DFT results

* cubic Na2S, (111) face, film 15.1 angstroms in thickness: HSE03 electron affinity 1.42 eV
* InAl2Sb3 (Imm2), (100) face, film 8.9 angstroms in thickness: PBEsol+D3(BJ) electron affinity 3.85 eV